Simulation summary

compound & symmetry & case & theory & highest spin magnetic moment among all atomic sites [μB] \\
\hline
HoCsSe2 & R-3m & - & r²SCAN & 3.848 \\
ZrTiSnS6 & - & Br substituting for S (site 1 of 2) in a sheet, 1 in 24 & GGA-PBEsol & 0.110 \\